Simulation summary

compound	system	functional	remark	result
amorphous SiO2 with 4.1 OH per 100 Å² of surface	reaction O-[C3H9Si]* + Ni(dmap)2 → O-Ni(dmap)* + [C3H9Si]dmap (Ni(dmap)2 = bis(1-dimethylamino-2-propoxo)nickel) at a full inhibitor layer of (dimethylamino)trimethylsilane (bound by SiMe3(NMe2) + H* → SiC3H9* + C2H7N; 2.8 per nm²), 1.45 nm² cell, gas at 10 Pa	transition-state theory on ωB97M-V//r2SCAN+rVV10	not checked against measurements; a higher saddle may lie on the way; one patch of a glass that a learned potential made; the slab has a lower form; with estimated vibrations	log10 of the reverse rate constant in s⁻¹ (250 °C) 6.8; log10 of the reaction probability per collision (250 °C) -24.9
pristine Ru(0001)	reaction C12H28NSi* → CH2* + C11H26NSi* at a full inhibitor layer of (dimethylamino)dimethyl(octyl)silane (bound by SiMe2(nOct)(NMe2) → SiC12H28N* + ½ H2; 1.9 per nm²), 1.57 nm² cell	transition-state theory on r2SCAN+rVV10	this method missed its lab check on layers' densities and losses; faster ways of decomposing weren't searched; some of the layer's molecules broke further as it was packed; the product can fall back, so it assumes a further step that takes 1 s; the products may lie far above their lowest places; the reference surface relaxed to a lower form; with estimated vibrations	log10 of the net rate per site in s⁻¹, ignoring competing reactions (150 °C) 0.4; log10 of the net rate per site in s⁻¹, ignoring competing reactions (250 °C) 0.3; log10 of the net rate per site in s⁻¹, ignoring competing reactions (350 °C) 0.2; log10 of the net rate per site in s⁻¹, ignoring competing reactions (450 °C) 0.1
amorphous HfO2 with 6.7 OH per 100 Å² of surface	reaction [C7H7N]H* + Hf(NMe2)4 → [C7H7N]Hf(NMe2)3* + HNMe2 (Hf(NMe2)4 = tetrakis(dimethylamido)hafnium) at a full inhibitor layer of p-toluidine (bound by toluidine + OH* → C7H8N* + H2O; 4.2 per nm²), less one molecule per cell,, 1.19 nm² cell	r2SCAN+rVV10	an unconfirmed saddle; one patch of a glass that a learned potential made; other bonds change too	reacting H-N distance at the transition state (shorter of two) 1.19 Å; reacting H-N distance at the transition state (longer of two) 1.47 Å; reacting Hf-N distance at the transition state (shorter of two) 2.22 Å; reacting Hf-N distance at the transition state (longer of two) 2.63 Å
pristine W(110)	reaction HfCp(NMe2)3 → C11H22HfN3* + H* (by C-H scission; HfCp(NMe2)3 = (cyclopentadienyl)tris(dimethylamido)hafnium) at a full inhibitor layer of hexanethiol (bound by HexSH → C6H13S* + ½ H2; 6.1 per nm²), 1.48 nm² cell, gas at 10 Pa	transition-state theory on optB88-vdW//r2SCAN+rVV10	not checked against measurements; from a constrained structure, not a true saddle; other bonds change too; the inhibitors move aside, over an unknown barrier; with estimated vibrations	log10 of the rate constant of the reaction from the adsorbed state in s⁻¹ (250 °C) -112.0